DFT results

crystal	symmetry	method	Ag 4d orbital occupancy per atom	occupied Ag 4d band centre relative to the VBM [eV]	Mn 3d orbital occupancy per atom	occupied Mn 3d band centre relative to the VBM [eV]	O 2p orbital occupancy per atom	occupied O 2p band centre relative to the VBM [eV]
AgMnO2	Cmcm	r2SCAN+U	9.7	-3.57	4.9	-3.83	5.1	-3.97